Simulation summary

According to DFT-PBEsol, the MgZn2Te3 (11-20) surface (space group P3m1, No. 156) (film thickness 4.4 Å) has a surface formation energy of 0.28 J m⁻².

At the DFT-PBE level, the calcium nitride fluoride (11-20) surface (space group R-3m, No. 166) (film thickness 3.5 Å) shows a CBM depth below vacuum of 1.85 eV.